Computed values

K7ZrP4 in Pmn21 by r2SCAN+rVV10 → average Bader volume per K atom 23.3 Å^3, average Bader volume per Zr atom 16.7 Å^3, average Bader volume per P atom 47.3 Å^3
tetragonal Au5SiSb in No. 123 by r2SCAN meta-GGA → average Bader volume per Au atom 20.2 Å^3, average Bader volume per Si atom 11.0 Å^3, average Bader volume per Sb atom 19.6 Å^3
tetragonal ScRh2Pt in No. 123 by r2SCAN meta-GGA → average Bader volume per Sc atom 9.2 Å^3, average Bader volume per Rh atom 16.2 Å^3, average Bader volume per Pt atom 18.7 Å^3
Ba2Au7Al12 in P-6 by r2SCAN meta-GGA → average Bader volume per Ba atom 24.3 Å^3, average Bader volume per Au atom 34.2 Å^3, average Bader volume per Al atom 9.6 Å^3
tetragonal CrRh2Ir5 in No. 139 by r2SCAN meta-GGA → average Bader volume per Cr atom 8.7 Å^3, average Bader volume per Rh atom 13.2 Å^3, average Bader volume per Ir atom 15.2 Å^3
hexagonal SrCaCu4Ge2 in No. 187 by r2SCAN meta-GGA → average Bader volume per Sr atom 20.4 Å^3, average Bader volume per Ca atom 14.9 Å^3, average Bader volume per Cu atom 17.8 Å^3, average Bader volume per Ge atom 24.1 Å^3
YbNiO3 in P21/c by r2SCAN+U → average Bader volume per Yb atom 11.6 Å^3, average Bader volume per Ni atom 7.3 Å^3, average Bader volume per O atom 11.0 Å^3
orthorhombic RaGdCuS3 in No. 63 by r2SCAN meta-GGA → average Bader volume per Ra atom 29.8 Å^3, average Bader volume per Gd atom 16.3 Å^3, average Bader volume per Cu atom 13.7 Å^3, average Bader volume per S atom 28.8 Å^3